First-principles data

rutile tin dioxide in P4₂/mnm, Zn substitutional on Sn (Zn_Sn), charge -1, spin 1/2, about Cs symmetry, nucleus: Sn with 6 O at 2.06 to 2.07 Å, 4.8 Å from the atom with the most spin, mean of 2 alike; hybrid DFT (HSE06) (remark: the isotropic part lacks core polarization); Fermi contact term of the ¹¹⁹Sn hyperfine interaction: 12.4 MHz; ¹¹⁹Sn dipolar hyperfine coupling T (A∥ = a_iso + 2T): -0.77 MHz